Crystal; Space group; Functional; Result; observed
Sc₃CrO₆; R3̄; LAK; "cell length a 8.836 Å; c lattice constant 10.304 Å"; a = 8.82, c = 10.22 Å
BaCuSeF; P4/nmm; r2SCAN+rVV10; formation enthalpy -2.28 eV per atom; -